{"formula": "ZnSnGe₂O₇", "sg": "C2, No. 5", "case": "V_O⁰ (site 1 of 4), 33-atom supercell, elemental reference states", "xc": "DFT-r2SCAN", "defect formation energy [eV]": 3.28}
{"formula": "In₄GaAsSb₄", "sg": "Imm2, No. 44", "case": "V_Sb⁰ (site 2 of 4), 30-atom supercell, elemental reference states", "xc": "DFT (LDA)", "remark": "doubtful: it includes the strain energy of another functional's geometry", "defect formation energy [eV]": 2.70}
{"formula": "WMo₃S₆Se₂", "sg": "Imm2, No. 44", "case": "V_Se⁰, 24-atom supercell, elemental reference states", "xc": "DFT (LDA)", "remark": "doubtful: it includes the strain energy of another functional's geometry", "defect formation energy [eV]": 3.15}
{"formula": "Pt2PdGe", "sg": "Fmmm", "case": "neutral Ge-on-Pd antisite, 32-atom cell, from the pure elements", "xc": "DFT-HSE06", "remark": "doubtful: it includes the strain energy of another functional's geometry", "defect formation energy [eV]": 1.65}
{"formula": "Ag₄CuIn", "sg": "Cm, No. 8", "case": "V_In⁰ (13-fold site), 36-atom supercell, elemental reference states", "xc": "vdW-DF2", "remark": "doubtful: it includes the strain energy of another functional's geometry", "defect formation energy [eV]": -0.96}
{"formula": "HfNi₄Si₂", "sg": "P4₂/mnm, No. 136", "case": "Hf_Ni⁰, 28-atom supercell, elemental reference states", "xc": "mBEEF", "remark": "doubtful: it includes the strain energy of another functional's geometry", "defect formation energy [eV]": 0.66}
{"formula": "Ca₄La", "sg": "R3̄m, No. 166", "case": "V_Ca⁰ (next to 9 Ca and 3 La), supercell of 35 atoms, under calcium-rich conditions", "xc": "DFT-HSE06", "remark": "doubtful: it includes the strain energy of another functional's geometry", "defect formation energy [eV]": 1.14}
{"formula": "cubic cadmium peroxide", "case": "V_O⁰, supercell of 24 atoms, under cadmium-rich conditions", "xc": "DFT-r2SCAN", "defect formation energy [eV]": -0.48}
{"formula": "Ga₅AlSb₆", "sg": "Pm, No. 6", "case": "Alᵢ⁰, 24-atom supercell, elemental reference states", "xc": "DFT-PBEsol", "remark": "doubtful", "defect formation energy [eV]": 1.38}
{"formula": "HfMoGe", "sg": "P31m, No. 157", "case": "V_Ge⁰ (next to 6 Hf and 3 Mo), 27-atom supercell, elemental reference states", "xc": "PET-OMat-S (machine-learned potential)", "defect formation energy [eV]": 3.42}
{"formula": "Ga₂AlBAs₄", "sg": "R3m, No. 160", "case": "V_B⁰, 72-atom supercell, elemental reference states", "xc": "optPBE-vdW", "remark": "doubtful: it includes the strain energy of another functional's geometry", "defect formation energy [eV]": -0.02}
{"formula": "Ta₃GeN", "sg": "Cmcm, No. 63", "case": "Ge_N⁰, 30-atom supercell, elemental reference states", "xc": "r²SCAN+SOC", "remark": "doubtful: it includes the strain energy of another functional's geometry", "defect formation energy [eV]": 5.49}
{"formula": "ScIn₂AlN₄", "sg": "Amm2, No. 38", "case": "Inᵢ⁰, 32-atom supercell, elemental reference states", "xc": "DFT-r2SCAN", "defect formation energy [eV]": 5.41}
{"formula": "Ti6TaCo5", "sg": "Immm", "case": "neutral Ti vacancy (next to 7 Co, 1 Ta and 6 Ti), 24-atom cell, from the pure elements", "xc": "DFT-r2SCAN", "remark": "doubtful: it includes the strain energy of another functional's geometry", "defect formation energy [eV]": 2.80}
{"formula": "H2PbAlO2F3", "sg": "P-1", "case": "neutral F vacancy (next to 1 Al), 36-atom cell, from the pure elements", "xc": "r²SCAN+rVV10", "remark": "doubtful: it includes the strain energy of another functional's geometry", "defect formation energy [eV]": 6.23}
{"formula": "SrAl2As2", "sg": "R-3m", "case": "neutral Sr vacancy, 35-atom cell, from the pure elements", "xc": "WC", "remark": "doubtful: it includes the strain energy of another functional's geometry", "defect formation energy [eV]": 3.17}
{"formula": "Ca₄Cu", "sg": "P1̄, No. 2", "case": "Bᵢ⁰, supercell of 30 atoms, under copper-rich conditions", "xc": "DFT (LDA)", "remark": "doubtful: it includes the strain energy of another functional's geometry", "defect formation energy [eV]": 0.77}
{"formula": "MgCd₃Zn₂O₆", "sg": "Pm, No. 6", "case": "V_O⁰ (site 3 of 6), 24-atom supercell, elemental reference states", "xc": "DFT-PBEsol", "defect formation energy [eV]": 2.53}
{"formula": "NbZn₂Ga", "sg": "P4/mmm, No. 123", "case": "Nb_Ga⁰, 32-atom supercell, elemental reference states", "xc": "DFT-HSE06", "remark": "doubtful: it includes the strain energy of another functional's geometry", "defect formation energy [eV]": 1.92}
{"formula": "Hf₂TaS₅Te", "sg": "P3m1, No. 156", "case": "Hf_Ta⁰, 36-atom supercell, elemental reference states", "xc": "r²SCAN+D3(BJ)", "defect formation energy [eV]": -2.06}
{"formula": "Sc₂Bi₃SbTe₉", "sg": "P1, No. 1", "case": "Sb_Bi⁰ (site 3 of 3), 30-atom supercell, elemental reference states", "xc": "rVV10", "defect formation energy [eV]": 0.22}
{"formula": "YHf₂Zn₆", "sg": "P6/mmm, No. 191", "case": "Zn_Hf⁰, 27-atom supercell, elemental reference states", "xc": "DFT-r2SCAN", "defect formation energy [eV]": 1.49}
{"formula": "Ag6TeO8", "sg": "R-3", "case": "neutral Ag interstitial, 30-atom cell, from the pure elements", "xc": "DFT-PBEsol", "defect formation energy [eV]": 1.06}
{"formula": "Mg4NiAu2", "sg": "R-3m", "case": "neutral Au-on-Mg antisite (7-fold site), 28-atom cell, from the pure elements", "xc": "DFT (LDA)", "remark": "doubtful: it includes the strain energy of another functional's geometry", "defect formation energy [eV]": 0.59}